First-principles data

crystal & space group & case & functional & density of states N(E) averaged over approximately E$_{F}$ ± 0.4 eV [states/eV per atom] \\
\hline
Ti$_{3}$Ir$_{2}$Sn$_{3}$ & P$\bar{6}$2m, No. 189 & Hf on the Ti site, 1 of 9 replaced & r²SCAN-L & 0.717 \\
SrY3Zn4 & P4/mmm & - & BEEF-vdW & 0.834 \\